[DFT-r2SCAN] K₂VOF₅ (Cm): calculated band gap = 3.29 eV
[DFT-HSE06] Sr₃BiV₃O₁₂ (C2/m): calculated band gap = 4.38 eV
[DFT-r2SCAN] Cu₃OF₅ (P1): calculated band gap = 0.00 eV
[DFT-HSE06] Cs2NiPd3F12 (C2/m): calculated band gap = 2.38 eV
[DFT-HSE06] Ba₂CdZnSb₂F₂ (P4̄m2): calculated band gap = 0.48 eV
[r2SCAN+U] Sr₃FeO₄F (I4/mcm): calculated band gap = 3.33 eV
[DFT-HSE06] K₅NpO₅ (C2): calculated band gap = 2.12 eV
[DFT-HSE06] C₇H₁₃BF₃N (P2₁/m): calculated band gap = 8.19 eV
[DFT-r2SCAN] MgMn₄GaC₂ (P6̄m2): calculated band gap = 0.00 eV
[DFT-HSE06] Zr₂SnGeTe₂ (P4̄m2): calculated band gap = 0.00 eV
[DFT-r2SCAN] VMnPd₆ (P4/mmm): calculated band gap = 0.00 eV
[GW (G₀W₀@r2SCAN)] RbLiZn₂O₃ (P4₂/mnm): calculated band gap = 4.38 eV